First-principles data

GeTe in Ibam, sheet, 2 layers; HSE (remark: doubtful: the step to a band edge, which was taken from another method's bands, may not hold here); calculated energy band gap: 0.51 eV [measured: bulk GeTe (R3m): optical gap = 0.8 eV (crystalline, approximate absorption edge, probably Burstein-shifted above the true gap)]